According to DFT-HSE06, Au on Ga's site in InGaZnO4 (space group P2/m) (Ga and Zn ordered in rows, charge -1, spin 1/2, about Cs symmetry, nucleus: O with 1 Au at 2.07 Å and 3 In at 2.17 to 2.21 Å, 2.07 Å from the atom with the most spin) has a l = 1 component of the spin population in the atom's PAW sphere of 0.061 electrons.
According to rev-vdW-DF2//r2SCAN+rVV10, hydroxylated monoclinic ZrO$_2$($\bar{1}$11) with 4.5 μ-OH per nm², after adsorbing 0.8 HCl/nm² (lateral cell area of 1.33 nm²) (remark: a rebuilt layer, which a real surface needn't reach) has a shift of the vacuum level from the unmodified surface, relative to the potential deep in the slab of 0.23 eV.
According to DFT-r2SCAN, a defect pair of beryllium at the indium position and nitrogen at the phosphorus position in indium(III) phosphide (charge +2, Cs symmetry, local vibrational mode: the 8th highest of 9 found about its light atoms, in a phonon gap) (remark: its lab check passed, but had no case like this) has a harmonic ¹⁴N → ¹⁵N isotope shift for the defect N atom of -1.3 cm⁻¹.
According to PBEsol on r2SCAN geometries, the recoil ejection of F from the surface of initially adsorbate-free Al(110) slab with F added at an areal density of 2.2 nm⁻² (outermost F atom with 1 F-Al bond to the surface, recoil along the outward surface normal, 0.90 nm² cell, 0 K) (remark: the same calculation in r2SCAN missed its lab check on differences between elements' cohesive energies) has an unrelaxed removal energy of neutral F (all atoms fixed) of 5.71 eV.
At the LAK on r2SCAN geometries level, an O atom (bonded to 3 In; 3.15 Å from the defect) at interstitial H (charge -1; as a hydroxyl; nearest metals In at 2.6 Å, In at 2.7 Å, In at 2.8 Å, In at 2.8 Å and In at 2.9 Å) in In$_2$O$_3$ with an amorphous structure (remark: such values missed their lab check; a learned potential made the glass; metals trap two of the electrons, and in HSE06 such forms are almost never as stable as charge +1; includes a lasting rearrangement of the glass; the sign means little, as η is near 1) shows a nuclear quadrupole coupling constant C_Q of ¹⁷O of -3.56 MHz.
At the DFT (LDA) level, layered hexagonal (held flat) Al0.67Sc0.33N with Y on 16.7% of the cation sites (clamped to the wurtzite phase's (0001) plane at +3% biaxial strain, one quasi-random Al24Sc16Y8N48 cell) (remark: not checked against measurements) shows a unit-cell dimension a of 3.494 Å and a c lattice parameter of 4.435 Å.
At the r2SCAN on r2SCAN+rVV10 geometries level, a Ga atom (bonded to 3 Cl, and to Co of the surface) of intact adsorbed GaCl3 on clean CoSi$_2$(111) surface with Si–Co–Si trilayer termination (θ = 0.91 nm⁻²) (remark: partly dissociated, with a bond stretched by over 18%; at best metastable, as a reacted form is lower) shows a ground-state partial charge on Ga from Bader analysis of 1.07 e, a QTAIM charge of Ga in the presence of the core hole, including the hole's charge of 1.12 e and a change in adsorbate Bader electron population from the ground state to the core-hole state (overestimates electron transfer) of 0.85.
According to PBEsol ΔSCF on r2SCAN+rVV10 geometries, a C atom (bonded to H and 2 C, and to 2 W of the surface) of intact adsorbed benzaldehyde on clean (110) surface of tungsten (θ = 0.88 nm⁻²) (remark: not checked against measurements) has a core-level C 1s binding-energy shift (relative to C bonded to H and 2 C in gaseous benzaldehyde, 1.39 and 1.39 Å from its heavy neighbours, after adding the adsorbate-free surface's work function) of -1.17 eV.
At the r2SCAN-D4/SMD//B3LYP-D4 level, the aqueous cleavage of the Si-Ge bond of SiH2(OH)-GeH3 (a cluster model of SiGe) by water (helped by H3PO4) (3 further explicit waters, etchant at 1 mol/L, direct path with no adduct) (remark: this method missed its lab check) shows a Gibbs free energy of the reactant complex relative to the separated reactants at 25 °C of 13.8 kJ/mol, a Gibbs energy of the first transition state relative to the separated reactants (Si-O forms, Si-Ge breaks and 2 H transfers, 25 °C) of 92.9 kJ/mol, a G$_{rel}$ of the intermediate after bond scission and attachment of a new group to the center (25 °C, reference: separated reactants) of 63.8 kJ/mol and a G(product complex) − G(separated reactants) at 25 °C of -63.0 kJ/mol.
According to DFT-PBEsol, Si substituting for Al at the Σ5 (210)[001] symmetric tilt grain boundary in CsCl-type NiAl (1.36 solute atoms per nm²) (remark: not checked against measurements) has a ΔE$_{seg}$, most stable site, referenced to the like site in bulk NiAl (negative for binding) of -0.24 eV.
At the PBE0-D3(BJ)//ωB97X-D3(BJ) level, gaseous Ru(NH2)F4 shows an energy of the quartet relative to the doublet of 16.1 kJ/mol.
At the DFT-r2SCAN level, a defect pair of boron at the gallium position and copper at the gallium position in gallium(III) arsenide (charge -2, atom: As with 1 B at 2.14 Å, 1 Cu at 2.38 Å and 2 Ga at 2.45 to 2.46 Å, 2.1 Å from the defect) shows a ground-state q$_{Bader}$(As) of -0.45 e and an As Bader charge variation ΔQ with respect to the perfect lattice of 0.22 e.
According to DFT-r2SCAN, niobium at the germanium position in rutile germanium oxide (space group P4$_2$/mnm, tetragonal) (net magnetization 0 μB (q = +1), 1 μB (q = 0)) (remark: such values missed their lab check) has a luminescence band width at 0 K for capture of a hole by the defect with charge 0 of 0.56 eV.
According to DFT-r2SCAN, migration of the rhenium interstitial in orthorhombic titanium disilicide (space group Cmcm, orthorhombic) (a < c < b) has a Bader charge of Re in the lowest-energy configuration of -2.74 e, a Re magnetic moment in the lowest-energy configuration of 0 μB, a relaxation volume in the lowest-energy state of 30.5 Å3, a nearest rhenium-silicon separation in the lowest-energy state of 2.25 Å and a nearest rhenium-titanium separation in the lowest-energy state of 2.72 Å.
According to DFT-HSE06, a •C≡Si_3 centre near the polar-face 4H-SiC/SiO$_2$ interface (0.8 Å into the 4H-SiC from interface 2, the C face, (000-1), of 4H-SiC against SiO2, total charge 0, reaction: C-F → bare C + F in a nearby bond) (remark: one path at one site in one model; the products have a lower arrangement; a lower spin state wasn't relaxed; not checked against measurements) has a back-reaction barrier, E$_b$,rev of 0.24 eV.
At the optB88-vdW//rev-vdW-DF2 level, the reaction HCl* → Cl* + H* on Si-terminated TaSi2(10-12) precovered with 5.2 Cl per nm² (1.53 nm² cell) (remark: the same calculation in rev-vdW-DF2 missed its lab check on clean surfaces' barriers; any barrier to entering the layer is left out) shows an E$_{TS}$ − E(gas-phase reactant) of -0.05 eV.
According to DFT-HSE06, a defect pair of gallium at the aluminum position and an aluminum vacancy in aluminium nitride (charge 0, spin 3/2, about Cs symmetry, nucleus: Al with 4 N at 1.86 to 1.89 Å, 1.86 Å from the atom with the most spin, mean of 2 alike, the lower in isotropic coupling's size of 2 such) (remark: the isotropic part lacks core polarization) has a ²⁷Al isotropic hyperfine coupling constant of -8.01 MHz and a ²⁷Al anisotropic hyperfine constant b (A∥ = a + 2b) of 0.39 MHz.
At the DFT-PBEsol level, Fe_3 cluster on 1L-WS$_2$ (non-reacted adsorption configuration) (remark: the same calculation in r2SCAN+rVV10 missed its lab check; rests on an intact structure that is metastable against reacting with the surface; the flat form isn't level) shows an E(heaped or upright) − E(flat-lying) of 0.34 eV.
According to r2SCAN+rVV10//rev-vdW-DF2, the reaction Al(C2H5)3* → Al(C2H5)2* + C2H5* on Al-terminated Al3Ta(110) precovered with 5.7 Br per nm² (1.4 nm² cell) (remark: the same calculation in rev-vdW-DF2 missed its lab check on clean surfaces' barriers; the barrier may be far too high, as the path may not begin at the reactant's lowest pose; the layer rearranges into a higher form than its reference, and a lower one may exist; only an estimate, as no saddle converged; it binds differently on the clean surface; the clean surface's value is doubtful) has a ΔE$_a$,app (covered − clean), with gas-phase reference states of 0.70 eV.
At the r2SCAN+rVV10 level, the reaction W-O + H2S → W-SH + H-O of one molecule with one W-O bond in amorphous WO3 (at one 1.94 Å bond picked for a low transition state, with the attacked W bonded to 5 O, and the leaving O to 2 W at an angle of 105° to the bond, at the transition state) (remark: a learned potential made the glass; other bonds change too; its cells are open ones, with large voids; the attacked bond doesn't fully break) shows a QTAIM charge of the attacked W center of 2.93 e, a Bader effective charge of the departing O atom of -1.14 e, a Bader charge of the molecule-derived S of -0.30 e and an AIM charge on the hydrogen atom being transferred of 0.46 e.
At the LAK on r2SCAN geometries level, P6_3mc InN with a substitutional Ge_In concentration of 8.9×10²⁰ cm⁻³ (2.78% of In sites) (periodic charge-neutral doping, pristine r2SCAN lattice constants, SOC not included) (remark: the same calculation in HSE06 missed its lab check) shows a theoretical band-gap change ΔE$_g$ for jellium electron doping of the pure host to the same carrier concentration of -0.018 eV, an absorption-edge upshift ΔE (undoped host + jellium, same electron concentration n) of 1.662 eV, an optical mass of the pristine host at the same free-electron density with compensating jellium of 0.413 m_e and an unscreened Drude plasma energy with the dopants replaced by jellium at the same free-electron density of 1.72 eV.
At the DD-RSH-CAM level, chromium in an interstitial position in monoclinic BiSbTe$_3$ (space group P2/m, monoclinic) (ordered alloy) (remark: an unsure finite-size correction; a lower state may be missing; spin-orbit coupling matters here, and is left out; less sure for a partly filled d or f shell; a charge may not be stable; this method missed its lab check) shows a (+2/+1) defect level above the top of the valence band of 0.28 eV and a (+2/+1) defect level below the bottom of the conduction band of 0.19 eV.
According to r2SCAN with half a core hole, an O atom (neighbours Zn at 1.96 Å (which has 4 O), In at 2.11 Å (5 O), In at 2.17 Å (4 O), In at 2.37 Å (6 O); 2.52 Å from the defect) at an O vacancy (charge +2; the missing O was bonded to 4 In; nearest metals In at 2.2 Å, In at 2.3 Å, In at 2.4 Å, In at 2.8 Å and Zn at 3.2 Å) in amorphous oxide of In and Zn in the atomic ratio 1:1 (1 eV smearing, energy calibration from the experimental ZnO peak position) (remark: not checked against measurements; a learned potential made the glass) has an absolute height of the 1st of 3 peaks in the oxygen K-edge absorption spectrum of 1.13 Mb, a cross section at the 2nd of 3 maxima in the O K-edge NEXAFS of 0.92 Mb and an O K-edge XAS peak height (absolute cross section, 3rd of 3 peaks) of 0.64 Mb.
According to HSE06 on r2SCAN+rVV10 geometries, a free-standing (100) film of 6 cation layers cut from polar orthorhombic (Pca21) Hf0.5Zr0.5O2 (polar axis c, Hf and Zr in alternate planes, with 2 HCl taken up on each face per 26 Å² cell) (remark: not checked against measurements; the bare film is only metastable; sensitive to the arrangement of H) has an ionisation potential shift relative to the clean slab (measured from the bulk valence band maximum, averaged over the two faces) of 0.94 eV.
At the DFT-HSE06 level, V_O near the orthorhombic HfO$_2$(100)/amorphous SiO$_2$ interface (d = 5.9 Å from interface 2 into a-SiO$_2$, local coordination 2 × Si) (remark: one site in one model; this method missed its lab check) shows a thermodynamic transition level (+2/0) with respect to the valence band maximum of orthorhombic HfO$_2$ of 1.53 eV, a (+2/0) defect level below E$_C$ of o-HfO$_2$ of 4.50 eV, a thermodynamic transition level ε(+2/0) relative to the valence band maximum of amorphous SiO$_2$ of 2.04 eV and an E$_{CBM}$(a-SiO$_2$) − ε(+2/0) of 5.43 eV.
According to rev-vdW-DF2, the band of the C-C stretch of CH bonded to two C (mixed with the bend of CH bonded to two C; the highest in wavenumber of 3 such; one mode per cell) at the reacting site after the step Si-H* + CoCp2 → Si-C5H5* + CoH(C5H5) on Si(100)-(2×1), with one H on each dimer atom (1.2 nm² cell) (remark: the product may have lower forms) has a harmonic vibrational frequency of 1538 cm⁻¹.
According to DFT-PBEsol, the band of the symmetric C-H stretch of CH3 bonded to C (one mode per cell) at the reacting site after the step O-H* + Ru(EtCp)(dmpd) → O-Ru(EtCp)* + Hdmpd (dmpd = 2,4-dimethylpentadienyl) on hydroxylated m-HfO$_2$($\bar{1}$11) surface (OH coverage: 2.3 nm⁻² terminal, 2.3 nm⁻² bridging) (lateral cell size 1.3 nm²) (remark: the product may have lower forms) has a mean bond distance of the stretching bonds of 1.104 Å.
According to DFT-r2SCAN, an O atom (bonded to 2 In and 1 Ga; 2.52 Å from the defect) at an O vacancy holding one H (charge -1; as H on metal; the missing O was bonded to 3 In and 1 Ga; nearest metals Ga at 1.9 Å, In at 2.4 Å, In at 2.6 Å, In at 2.7 Å and In at 3.1 Å) in amorphous In-Ga oxide (In:Ga = 1:1) (remark: not checked against measurements; a learned potential made the glass; it may ionize in a larger cell; metals trap two of the electrons, and in HSE06 such forms are almost never as stable as charge +1; includes a lasting rearrangement of the glass; without the cell's charged background, about 0.2 eV higher per unit of positive charge; with the core hole its sign may differ) has an initial-state O 1s core-level binding energy shift relative to the O average in the defect-free film of -0.12 eV and an initial-state ΔBE(O 1s) vs. the same atom without the defect of 0.15 eV.
At the r2SCAN+rVV10 level, orthorhombic antipolar Hf$_{0.5}$Zr$_{0.5}$O$_2$ (space group No. 61, Pbca) containing titanium on 12.5% of its cation sites (0% biaxial strain relative to the polar phase's (111) plane, lowest-energy orientation for this phase, one Hf$_{14}$Zr$_{14}$Ti$_4$O$_{64}$ SQS cell) (remark: not checked against measurements) shows a pseudocubic short-axis length of 4.977 Å, a median of the three pseudocubic lattice parameters of 5.036 Å and a largest pseudocubic lattice parameter of 5.218 Å.
At the DFT-r2SCAN level, interstitial Rh in amorphous Ta$_3$N$_5$ (charge state q = +2, lowest-energy site per supercell, averaged over supercells) (remark: a learned potential made the glass) shows a net Bader charge of Rh of 0.76 e and a net spin moment of 1 μB.
According to DFT-r2SCAN, an O atom (bonded to 4 Zn; 2.82 Å from the defect) at an O vacancy holding two H (charge +2; as one H on metal and a hydroxyl; the missing O was bonded to 4 Zn; nearest metals Zn at 1.7 Å, Zn at 2.0 Å, Zn at 2.2 Å, Zn at 2.6 Å and In at 3.1 Å) in amorphous oxide of In and Zn in the atomic ratio 1:5 (remark: such values missed their lab check; a learned potential made the glass; includes a lasting rearrangement of the glass) has a nuclear quadrupole coupling constant C_Q of ¹⁷O of -2.56 MHz and a quadrupolar asymmetry parameter η$_Q$ of 0.51.
According to LAK on r2SCAN geometries, an H on metal at an O vacancy holding one H (charge -1; with two electrons trapped on metals) in a-In–Ga–Zn–O with cation ratio In:Ga:Zn = 2:1:3 (remark: such values missed their lab check, which had only other elements; a learned potential made the glass; most sites may ionize in a larger cell; some sites aren't minima in HSE06; some sites include a lasting rearrangement of the glass; most sites are probably less stable than at charge +1) has a magnitude of the ²H NQCC C_Q, 25-site average of 0.057 MHz, a min abs(C_Q) for ²H over 25 sites of 0.034 MHz, a ²H C_Q magnitude (max. of 25 sites) of 0.093 MHz, a ²H C_Q magnitude std. dev. (1σ, 25 sites) of 0.014 MHz, a mean magnitude of the nuclear quadrupole coupling constant C_Q of ²H over the 4 sites bonded to 2 In of 0.047 MHz and a ⟨abs(C_Q)⟩ of ²H over 5 sites bonded to 1 In and 1 Zn of 0.066 MHz.